When orthorhombic Ga$_3$AlAs$_4$ [Amm2] is calculated with PBE, the lattice parameter along the a axis is 4.077 Å, the b-axis lattice constant is 8.147 Å, the c-axis lattice parameter is 11.50 Å, the crystallographic density D$_x$ is 4.658 g/cc, the average nearest-neighbor distance is 2.490 Å and the shortest Ga–neighbor distance in the first coordination shell is 2.496 Å.
We ran PBE on monoclinic LaLuTa$_2$O$_8$ [C2] (biaxial ε$_∥$ = +1%, (001) plane) and found that its lattice parameter along the a axis is 7.174 Å, its b-axis lattice constant is 11.32 Å, its c-axis lattice parameter is 5.131 Å, its crystallographic density D$_x$ is 8.456 g/cc, its average nearest-neighbor distance is 1.983 Å and its shortest O–neighbor distance in the first coordination shell is 1.874 Å.
When polar orthorhombic ZrO$_2$ (biaxial ε$_∥$ = -1%, (001) plane) is calculated with CHGNet 0.3.0 (machine-learned potential), the strain energy E$_s$ is 2.207 meV/atom and the mean in-plane stress σ$_∥$ (positive = tensile) is -3.121 GPa.
When Ga4AlPAs4 [I-4m2] is calculated with r²SCAN+D3(BJ), the atomic volume is 22.0 Å^3/atom.
We ran PBEsol on TlCsI₃ [Pm3̄m] and found that its Voigt–Reuss–Hill shear modulus is 7.08 GPa, its Hill-averaged Young's modulus is 19.07 GPa, its maximum zone-centre phonon frequency ω$_{max}$ of the modelled cell is 123.6 cm^-1, its Poisson's ratio ν$_H$ in the Hill approximation is 0.348, its polycrystalline longitudinal sound velocity is 2.394 km/s and its aggregate shear-wave velocity V$_S$ is 1.157 km/s.
We ran PBE on CsW2C6 [Fd-3m] (on the lattice of CsW2O6) and found that its theoretical E$_{gap}$ is 0.00 eV.
We ran r2SCAN on löllingite-type RuAs$_2$ and found that its θ$_D$ from elastic constants is 486.6 K.
We ran RPBE on orthorhombic perovskite BaTiO$_3$ and found that its energy relative to the Pm-3m phase is -24.04 meV/atom.
We ran PET-OMAD-S (machine-learned potential) on NiAs-type PtSb (biaxial ε$_∥$ = -1%, (11-20) plane) and found that its strain energy E$_s$ is 2.545 meV/atom and its mean in-plane stress σ$_∥$ (positive = tensile) is -1.950 GPa.
We ran PBEsol on orthorhombic TiVO$_4$ [Cmmm] (+1% [001] uniaxial strain) and found that its lattice parameter along the a axis is 6.419 Å, its b-axis lattice constant is 6.480 Å, its c-axis lattice parameter is 2.903 Å, its crystallographic density D$_x$ is 4.477 g/cc, its average nearest-neighbor distance is 1.924 Å and its shortest V–neighbor distance in the first coordination shell is 1.916 Å.
We ran PBE on tetragonal AlBP$_2$ [P-4m2] (remark: without LO-TO splitting) and found that its highest-frequency Γ mode without LO–TO splitting is 662 cm^-1.
We ran EAM (force field) on monoclinic NiCu [C2/m] and found that its atomic volume is 11.3 Å^3/atom.